[DFT-LDA] Co2NiGe6 (space group P-3m1), at 3 GPa: lattice constant a = 3.916 Å, cell length c = 9.512 Å, density = 8.048 g cm⁻³, avg. NN distance r_NN = 2.368 Å, shortest bond length from Ni to its first coordination sphere = 2.401 Å, longest Ni–neighbour distance in the first coordination sphere = 2.433 Å
[GGA-PBEsol] Ag₃Cd (space group P6₃/mmc, hexagonal): lattice constant a = 5.801 Å, cell length c = 4.753 Å, density = 10.45 g cm⁻³, avg. NN distance r_NN = 2.883 Å, shortest bond length from Cd to its first coordination sphere = 2.901 Å, longest Cd–neighbour distance in the first coordination sphere = 2.915 Å
[GGA-PBEsol] Zr2Si (space group I4/mcm), +3% biaxial strain in the (001) plane: lattice constant a = 6.756 Å, cell length c = 5.171 Å, density = 5.924 g cm⁻³, avg. NN distance r_NN = 2.765 Å, shortest bond length from Zr to its first coordination sphere = 2.855 Å, longest Zr–neighbour distance in the first coordination sphere = 3.600 Å [measured: unstrained Zr2Si (tetragonal, I4/mcm): a = 6.612 Å, density = 5.99 g/cm³ (theoretical density)]
[GGA-PBEsol] Ca2NBr (space group R-3m), +0.75% biaxial strain in the (0001) plane: lattice constant a = 3.690 Å, cell length c = 20.35 Å, density = 3.614 g cm⁻³, avg. NN distance r_NN = 2.598 Å, shortest bond length from Br to its first coordination sphere = 3.054 Å, longest Br–neighbour distance in the first coordination sphere = 3.054 Å [measured: unstrained Ca2NBr (R-3m): a = 3.717, c = 21.558 Å]